crystal  space group  system  functional  result
1T-NbSe2  P-3m1  -  r²SCAN+D3(BJ)  lowest optical phonon frequency at Γ (imaginary shown as negative) 153.1 cm^-1
AlNaAsH  P6_3mc, #186  -  r²SCAN  lowest optical phonon frequency at Γ (imaginary shown as negative) 60.06 cm^-1
Al4AsSb3  P-4m2, #115  -  PET-MAD-S 1.6 (machine-learned potential)  lowest optical phonon frequency at Γ (imaginary shown as negative) 61.56 cm^-1; Tr(κL)/3 at 300 K 33.58 W/mK; phonon thermal conductivity perpendicular to the c-axis at 300 K 36.07 W/mK; κL along the c axis at 300 K 28.61 W/mK; isotropic average of the lattice thermal conductivity tensor at 300 K in the absence of isotopic disorder 34.36 W/mK
BiIn2LaTe4  P2/m, #10  -  SevenNet-l3i5 (machine-learned potential)  lowest optical phonon frequency at Γ (imaginary shown as negative) 25.02 cm^-1
NbScSr2O6  Fm-3m, #225  -  MACE-MPA-0+D3(BJ) (machine-learned potential)  lowest optical phonon frequency at Γ (imaginary shown as negative) -159.4 cm^-1
wurtzite GaN  P63mc  +3% biaxial strain in the (10-10) plane  HSE  lowest optical phonon frequency at Γ (imaginary shown as negative) 143.8 cm^-1
PtTiSi  F-43m, #216  at a pressure of 4 GPa  GGA-PBEsol  lowest optical phonon frequency at Γ (imaginary shown as negative) 269.1 cm^-1; Tr(κL)/3 at 300 K 36.97 W/mK; isotropic average of the lattice thermal conductivity tensor at 300 K in the absence of isotopic disorder 38.80 W/mK
PdIr7Si4  I-42m  -  GGA-PBEsol  lowest optical phonon frequency at Γ (imaginary shown as negative) 96.56 cm^-1
ZnCd3Se4  P-4m2, #115  -  PET-MAD-S 1.6 (machine-learned potential)  lowest optical phonon frequency at Γ (imaginary shown as negative) 38.83 cm^-1; Tr(κL)/3 at 300 K 5.666 W/mK; phonon thermal conductivity perpendicular to the c-axis at 300 K 6.008 W/mK; κL along the c axis at 300 K 4.982 W/mK; isotropic average of the lattice thermal conductivity tensor at 300 K in the absence of isotopic disorder 5.787 W/mK
Cd4Hg2S3Se3  P3m1, #156  -  r²SCAN  lowest optical phonon frequency at Γ (imaginary shown as negative) 17.45 cm^-1
Ca4SbTe2Cl  I4/mmm  -  LDA  lowest optical phonon frequency at Γ (imaginary shown as negative) 47.58 cm^-1
TiNb2SiC4  P3m1, #156  -  GGA-PBEsol  lowest optical phonon frequency at Γ (imaginary shown as negative) 75.27 cm^-1
CoRhMo2  Pmmm, #47  under uniaxial strain of +1.2% in the [001] direction  HSE  lowest optical phonon frequency at Γ (imaginary shown as negative) 146.1 cm^-1
bismuth oxyselenide  I4/mmm, #139  -  HSE  lowest optical phonon frequency at Γ (imaginary shown as negative) 21.01 cm^-1
SrCaZn2Sn2  P3m1  -  GGA-PBEsol  lowest optical phonon frequency at Γ (imaginary shown as negative) 68.61 cm^-1
Li2RbSbBr6  R-3, #148  -1.6% equibiaxial strain in (0001)  GGA-PBEsol  lowest optical phonon frequency at Γ (imaginary shown as negative) 39.41 cm^-1
Al3RhRu2  Cmmm, #65  -  GGA-PBEsol  lowest optical phonon frequency at Γ (imaginary shown as negative) 125.1 cm^-1
AlIn3Sb2As2  R3m, #160  -2.4% equibiaxial strain in (0001)  r²SCAN  lowest optical phonon frequency at Γ (imaginary shown as negative) 28.42 cm^-1
TaLa2NaO6  P2_1/c, #14  +3% strain along the [100] axis, no transverse cell relaxation  r²SCAN  lowest optical phonon frequency at Γ (imaginary shown as negative) 54.93 cm^-1; average electronic part of the relative permittivity 4.173; directionally averaged long-wavelength refractive index 2.043
AlGa3As4  Cm, #8  at the lattice parameters of Ga3AlP4  r²SCAN  lowest optical phonon frequency at Γ (imaginary shown as negative) 39.56 cm^-1
ZnPb3S2Se2  R3m, #160  -  PET-OMat-S (machine-learned potential)  lowest optical phonon frequency at Γ (imaginary shown as negative) -35.15 cm^-1
Zn2Hg2Se3Te  Cm, #8  -  GGA-PBEsol  lowest optical phonon frequency at Γ (imaginary shown as negative) 22.42 cm^-1
PtNiF6  R-3, #148  +0.75% equibiaxial strain in (10-10)  SevenNet-0 (machine-learned potential)  lowest optical phonon frequency at Γ (imaginary shown as negative) 124.7 cm^-1
Zr3Ti3Ga2P  P-62m  -  GGA-PBEsol  lowest optical phonon frequency at Γ (imaginary shown as negative) 129.8 cm^-1; phonon contribution to the basal-plane electrical resistivity at 300 K 84.22 μΩ·cm; c-axis resistivity due to electron-phonon scattering at 300 K 21.50 μΩ·cm; λe-ph 0.220; electronic MFP λe (T = 300 K) 4.985 nm